crystal & space group & system & functional & remark & energy per atom relative to the bulk crystal at 0 K [eV per atom] & (E − E$_{bulk}$)/A at 0 K (A the nominal surface area) [J/m²] \\
\hline
Al2 Au1 & Fm-3m, cubic & free-standing 0.57 nm diameter [110] nanowire, Al$_{4}$Au$_{2}$ per period, 6 atoms in total & PBEsol on rescaled r²SCAN geometries & not checked against measurements; partly reconstructed from the ideal cut; run without spin, though it may be magnetic & 1.164 & 1.47 \\